- CsBeBrCl₂ [Cc]: r2SCAN frequency of the highest optical mode at Γ in the computed cell 600.6 cm-1, energy of mixing ΔE_mix (reference states: CsBeCl₃ and CsBeBr₃, both in space group Cmc21) 1.416 meV atom⁻¹
- CdHgC₄N₄S₄ [I-4]: r2SCAN frequency of the highest optical mode at Γ in the computed cell 2202 cm-1
- CO₂ [C2]: r2SCAN frequency of the highest optical mode at Γ in the computed cell 1316 cm-1
- MgBePb₂P₂As₂ [P1]: r2SCAN frequency of the highest optical mode at Γ in the computed cell 535.1 cm-1
- WTa₃ [Immm]: EAM (force field) frequency of the highest optical mode at Γ in the computed cell 174.1 cm-1
- Rb₂MnI₄ [I4/mmm], -2.25% biaxial strain in the (001) plane: PBEsol frequency of the highest optical mode at Γ in the computed cell 167.3 cm-1, largest on-site spin moment 4.300 μB, E(ε) − E(0) 3.963 meV atom⁻¹, average in-plane stress (tensile positive) -0.731 GPa
- Ti₃GaC [Pm-3m]: r2SCAN frequency of the highest optical mode at Γ in the computed cell 704.7 cm-1, Poisson's ratio from the Hill-averaged bulk and shear moduli 0.238, polycrystalline P-wave velocity 7.591 km s⁻¹, v_t (polycrystal) 4.449 km s⁻¹, θ_D from the mean sound velocity 605.1 K
- K₂PbI₄ [C2/m]: PET-OMat-S (machine-learned potential) frequency of the highest optical mode at Γ in the computed cell 105.7 cm-1
- YTlSe₂ [R-3m]: SevenNet-l3i5 (machine-learned potential) frequency of the highest optical mode at Γ in the computed cell 168.8 cm-1
- Cs₃RbNi₂O₄ [Amm2]: r2SCAN frequency of the highest optical mode at Γ in the computed cell 847.7 cm-1, largest on-site spin moment 1.314 μB, energy of mixing ΔE_mix (reference states: Cs₂NiO₂ and Rb₂NiO₂, both in space group I4/mmm) 7.065 meV atom⁻¹
- ω-Nb: PET-OMat-S (machine-learned potential) frequency of the highest optical mode at Γ in the computed cell 244.9 cm-1
- In3AlAs3P [Pmm2]: HSE06 frequency of the highest optical mode at Γ in the computed cell 374.7 cm-1, energy of mixing ΔE_mix (reference states: In₃AlP₄ and In₃AlAs₄, both in space group Pmm2) 4.033 meV atom⁻¹
- stannite Cu₂CdSnS₄ [I-42m]: r2SCAN frequency of the highest optical mode at Γ in the computed cell 345.7 cm-1
- NiSnGe [F-43m]: optPBE-vdW frequency of the highest optical mode at Γ in the computed cell 189.1 cm-1, energy of mixing ΔE_mix (reference states: NiSn₂ and NiGe₂, both in space group Fm-3m) 29.41 meV atom⁻¹
- SbS₂ [C2/m]: HSE06+D3(BJ) frequency of the highest optical mode at Γ in the computed cell 502.8 cm-1
- SrCaYAgSe4 [P2/m]: HSE06 frequency of the highest optical mode at Γ in the computed cell 228.6 cm-1, energy of mixing ΔE_mix (reference states: Ca₂YAgSe₄ and Sr₂YAgSe₄, both in space group P2/m) -12.50 meV atom⁻¹
- Zr₄HfGa [P4/mmm]: PET-OMAD-S (machine-learned potential) (remark: doubtful: it relaxed to a cell whose proportions differ from the given one's by over 8%) frequency of the highest optical mode at Γ in the computed cell 232.5 cm-1
- β-HgS [F-43m]: LDA frequency of the highest optical mode at Γ in the computed cell 280.3 cm-1
- Sr3FeO [Pm-3m]: SevenNet-l3i5 (machine-learned potential) frequency of the highest optical mode at Γ in the computed cell 266.2 cm-1
- Pb2OFBr [Cmme]: PBEsol frequency of the highest optical mode at Γ in the computed cell 436.2 cm-1
- Ag₂CoSnS₄ [I-42m], +1.6% biaxial strain in the (100) plane: HSE06 frequency of the highest optical mode at Γ in the computed cell 358.0 cm-1, largest on-site spin moment 2.596 μB, E(ε) − E(0) 1.835 meV atom⁻¹, average in-plane stress (tensile positive) 0.793 GPa
- CaClAt [P4/nmm]: PET-MAD-S 1.6+D3(BJ) (machine-learned potential) frequency of the highest optical mode at Γ in the computed cell 239.8 cm-1
- NaKTl2Br4 [Cmmm]: r2SCAN frequency of the highest optical mode at Γ in the computed cell 127.4 cm-1, energy of mixing ΔE_mix (reference states: NaTl₃Br₄ and NaK₃Br₄, both in space group Cmmm) 2.489 meV atom⁻¹
- Cd₃Te₂Se [Cmc2₁]: r2SCAN frequency of the highest optical mode at Γ in the computed cell 176.6 cm-1, energy of mixing ΔE_mix (reference states: CdSe and CdTe, both in space group P63mc) 5.747 meV atom⁻¹